Simulation summary

- monoclinic CaUBr6 (C2/c): r²SCAN+rVV10 average Bader volume per Ca atom 13.6 Å^3, average Bader volume per U atom 20.0 Å^3, average Bader volume per Br atom 40.7 Å^3
- monoclinic K3Ag2NiBr9 (P21/m): r²SCAN+U+rVV10 average Bader volume per K atom 23.0 Å^3, average Bader volume per Ag atom 17.1 Å^3, average Bader volume per Ni atom 11.0 Å^3, average Bader volume per Br atom 34.7 Å^3
- Ca(AsF6)2 (I-42d): r2SCAN meta-GGA average Bader volume per Ca atom 11.5 Å^3, average Bader volume per As atom 5.0 Å^3, average Bader volume per F atom 15.1 Å^3
- hexagonal SrAg3Au2 (P6/mmm): r2SCAN meta-GGA average Bader volume per Sr atom 19.7 Å^3, average Bader volume per Ag atom 20.8 Å^3, average Bader volume per Au atom 23.4 Å^3
- cubic AlF3 (Im-3): r2SCAN meta-GGA average Bader volume per Al atom 3.0 Å^3, average Bader volume per F atom 13.5 Å^3
- tetragonal La4YTe5 (I4/m): r²SCAN+rVV10 average Bader volume per La atom 24.7 Å^3, average Bader volume per Y atom 17.9 Å^3, average Bader volume per Te atom 42.1 Å^3
- triclinic C10H5ClO3 (P-1): r²SCAN+rVV10 average Bader volume per C atom 9.0 Å^3, average Bader volume per H atom 5.8 Å^3, average Bader volume per O atom 16.4 Å^3, average Bader volume per Cl atom 29.9 Å^3
- MnCr2GeTe6 (R3): r²SCAN+rVV10 average Bader volume per Mn atom 12.8 Å^3, average Bader volume per Cr atom 12.7 Å^3, average Bader volume per Ge atom 18.4 Å^3, average Bader volume per Te atom 34.3 Å^3